Simulation summary

wurtz-stannite AgCd2GaS4 by vdW-DF3-opt2 => formation energy from the elements -0.59 eV/atom
alpha-Na2B4O7 [No. 2] by PET-OMATPES (a learned potential that was trained on r2SCAN), at its own relaxed structure and not DFT's => formation energy from the elements -2.52 eV/atom [measured: formation enthalpy = -3291 kJ/mol (triclinic, 298 K)]
lanthanum silicide La3Si2 [No. 127] by r2SCAN0 => formation energy from the elements -0.79 eV/atom
NaBO2 [No. 167] by HSE06+D3 => formation energy from the elements -2.39 eV/atom [measured: formation enthalpy = -977 kJ/mol (298 K)]
Cs2AgBiBr6 double perovskite by rev-vdW-DF2 => formation energy from the elements -1.16 eV/atom
phenakite (Be2SiO4) by HSE06 => formation energy from the elements -2.89 eV/atom [measured: formation enthalpy = -2145 kJ/mol (trigonal)]
thallium telluride Tl2Te [No. 15] by HSEsol => formation energy from the elements -0.30 eV/atom [measured: formation enthalpy = -19.2 kcal/mol (298 K)]
Heusler Ni2NbGa [No. 225] by MS2 => formation energy from the elements -0.35 eV/atom
Bi3(TeO6)(BO3) [No. 173] by BLYP => formation energy from the elements -1.43 eV/atom
CdSb-type ZnAs by vdW-DF-cx => formation energy from the elements -0.11 eV/atom
GdB6 [Pm-3m] by PBE => formation energy from the elements -0.46 eV/atom
barium vanadium oxide BaV6O11 [No. 194] by optB86b-vdW => formation energy from the elements -2.63 eV/atom